Crystal  Symmetry  Functional  Colour CIELAB (L*)  Colour CIELAB (a*)  Colour CIELAB (b*)  Colour CIELAB (C*)
VFeNiAl  F-43m, cubic  r²SCAN  81  0.00  -4  4
ScRhPtIn  I-4m2, tetragonal  r²SCAN  77  2  8  8
Hf2NbZn  P4/mmm  r²SCAN  79  1  0.00  1
La2FePtN  P4/mmm, tetragonal  r²SCAN  73  -1  3  4